Computed values

r²SCAN with HSE06 band edges predicts that a P dopant on a S site (PS) in rock-salt magnesium sulphide (in the growth that favours it most) has a midgap formation energy of 0.96 eV.